Calculated properties

Calculations on PtAuZn2 [P4/mmm] with r2SCAN yield an average Pt Bader charge of -0.73 e, an average Au Bader charge of -0.52 e and an average Zn Bader charge of 0.62 e.
Calculations on Ag3Zn2 [Fdd2] with r2SCAN yield an average Ag Bader charge of -0.19 e and an average Zn Bader charge of 0.29 e.
Calculations on CH3NH3InI3 [Pm] with r2SCAN+rVV10 yield an average N Bader charge of -1.11 e, an average H Bader charge of 0.27 e, an average In Bader charge of 0.91 e, an average C Bader charge of 0.24 e and an average I Bader charge of -0.56 e.
With r2SCAN, we obtain for Zr6CuZn [Pm-3] an average Zr Bader charge of 0.52 e, an average Cu Bader charge of -1.63 e and an average Zn Bader charge of -1.49 e.
With r2SCAN, we obtain for Mn2PdCuN [P4/mmm] an average Mn Bader charge of 1.00 e, an average Pd Bader charge of -0.91 e, an average Cu Bader charge of 0.42 e and an average N Bader charge of -1.52 e.
With r2SCAN, we obtain for Hf5NbC5 [C2/m] an average Hf Bader charge of 1.73 e, an average Nb Bader charge of 1.86 e and an average C Bader charge of -2.10 e.
With r2SCAN+rVV10, we obtain for NH4InCl4 [I41/a] an average N Bader charge of -1.14 e, an average H Bader charge of 0.49 e, an average In Bader charge of 1.71 e and an average Cl Bader charge of -0.63 e.
With r2SCAN, we obtain for HfTiNbPt [P4mm] an average Hf Bader charge of 1.17 e, an average Ti Bader charge of 1.11 e, an average Nb Bader charge of -0.49 e and an average Pt Bader charge of -1.78 e.
Calculations on Nb3TeCl7 [P-3m1] with r2SCAN+rVV10 yield an average Nb Bader charge of 1.56 e, an average Te Bader charge of -0.37 e and an average Cl Bader charge of -0.62 e.
With r2SCAN, we obtain for Y2Ti4Cu3N3 [C2/c] an average Y Bader charge of 1.66 e, an average Ti Bader charge of 1.44 e, an average Cu Bader charge of -1.14 e and an average N Bader charge of -1.89 e.
With r2SCAN+rVV10, we obtain for C7H6OS [P-1] an average C Bader charge of 0.06 e, an average H Bader charge of 0.08 e, an average O Bader charge of -1.23 e and an average S Bader charge of 0.30 e.
Calculations on Cs2PtTeSe [Imm2] with r2SCAN+rVV10 yield an average Cs Bader charge of 0.75 e, an average Pt Bader charge of -0.34 e, an average Te Bader charge of -0.45 e and an average Se Bader charge of -0.72 e.
With r2SCAN+rVV10, we obtain for CsTl3Br8 [P-3m1] an average Cs Bader charge of 0.88 e, an average Tl Bader charge of 0.98 e and an average Br Bader charge of -0.48 e.
Calculations on La2AuAl [P4/mmm] with r2SCAN yield an average La Bader charge of 1.29 e, an average Au Bader charge of -1.41 e and an average Al Bader charge of -1.16 e.
With r2SCAN+rVV10, we obtain for MoSeS3Cl [P-1] an average Mo Bader charge of 1.40 e, an average Se Bader charge of 0.10 e, an average S Bader charge of -0.33 e and an average Cl Bader charge of -0.52 e.
With r2SCAN, we obtain for MgAg2Au3 [Cmmm] an average Mg Bader charge of 1.63 e, an average Ag Bader charge of 0.12 e and an average Au Bader charge of -0.62 e.